Computed values

- MgPb3Sn2Se6 [P3m1], +3.6% shear strain between [11-20] and [1-100]: HISS (remark: doubtful: the cells may differ in a second way, such as a distortion that only some of them made, so their differences needn't come from the stated change) theoretical min. direct gap 0.537 eV, E_strained − E_unstrained 1.894 meV atom⁻¹, stress in shear 0.735 GPa